First-principles data

Compound & Symmetry & Case & Theory & Remark & Result \\
\hline
CH₂NH* dissociation to CHNH* + H* on the Ti₅Si₃(0001) surface exposing both Si and Ti & - & - & optB88-vdW//rev-vdW-DF2 & the same calculation in rev-vdW-DF2 missed its lab check; the program warned about an electronic state & activation barrier from the adsorbed reactant 0.46 eV; energy of the transition state relative to the gas-phase reactant -2.27 eV \\
bare alpha-Al₂O₃ (0001) & - & C atom (bonded to 3 H and N; one of 6 alike) of intact adsorbed SiH(NMe2)3, surface concentration Γ = 0.73 nm⁻² & HSE06 ΔSCF on r²SCAN+rVV10 geometries & its lab check passed, but had no case like this & core-level C 1s binding energy (from the vacuum level of the adsorbate-free surface, calibrated to one measured line) 291.53 eV \\
cubic magnesium monoxide & Fm3̄m & lattice Mg atom given an initial recoil energy, PKA coordinated by 6 O, 184-atom supercell, 0 K, recoil about 3° off [110] and 43° from the direction to a bonded neighbor, impact parameter 0.1 Å with the Mg atom 3.0 Å ahead, single trajectory, PKA energy 35.7 eV & r²SCAN molecular dynamics & - & time of the highest potential energy 62.3 fs; distance of the struck atom from its site (at the highest potential energy) 1.89 Å; closest Mg-Mg approach in the cell 1.30 Å; closest Mg-O approach in the cell 1.52 Å; closest O-O approach in the cell 2.45 Å \\
(110) surface of silicon with every outermost atom terminated by a single hydrogen atom & - & etch step H2O2(g) → H2O (near the surface, with no covalent bond to it) + O (on the site's own Si and its neighbour Si), with the surface's Si-Si (the named bond) parted (the first reaction of H2O2 near the Si-Si chain bond of (*Si)(*SiH)SiF2; once the site has reacted with 1 HF), periodic slab with a lateral area of 1.25 nm² & r²SCAN+rVV10 & - & change in the cell's outward dipole (at the transition state, from the surface before the step) 0.05 e Å; change in the cell's outward dipole (with the products adsorbed, from the surface before the step) -0.01 e Å \\
non-crystalline InGaZnO₄ & - & In atom (bonded to 4 O and 1 H; to 4 O without the defect; 1.81 Å from the defect) at an O vacancy holding one H (charge -1; as H on metal; the missing O was bonded to 3 In and 1 Ga; nearest metals In at 1.6 Å, In at 1.8 Å, In at 2.2 Å, Zn at 3.5 Å and Ga at 3.6 Å) & HSE06 on r²SCAN geometries & such values missed their lab check, which had only other elements; a learned potential made the glass; metals trap two of the electrons, and in HSE06 such forms are almost never as stable as charge +1 & quadrupole coupling C_Q of ¹¹⁵In -198 MHz \\
TaC & Fm-3m & N migration by the interstitial mechanism & PBEsol on rescaled r²SCAN geometries & not checked against measurements & migration barrier for diffusion in three dimensions (without zero-point energy) 0.98 eV; migration barrier for diffusion in three dimensions (with zero-point energy from r2SCAN) 0.92 eV \\
OH-terminated amorphous SiO₂ (4.1 OH nm⁻²) & - & MoCl5 adsorbed on a full inhibitor layer of phenylphosphonic acid (bound by PhPO3H2 + OH* → PC6H6O3* + H2O; 3.4 per nm²), 1.45 nm² periodic slab, gas held at 10 Pa & transition-state theory on optB88-vdW//r²SCAN+rVV10 & not checked against measurements; one patch of a glass that a learned potential made; the slab has a lower form; with estimated vibrations & log10 of the equilibrium fractional coverage by the intact molecule, ignoring reactions (400 °C) -7.5 \\
calcium and niobium co-doped GaN, rocksalt phase, at 4.17% and 2.08% of the cation sites, respectively & - & fully relaxed, single Ga₄₅Ca₂NbN₄₈ SQS & DFT-LDA & the same calculation in r2SCAN+rVV10 missed its lab check & energy relative to the wurtzite phase 747.7 meV per formula unit \\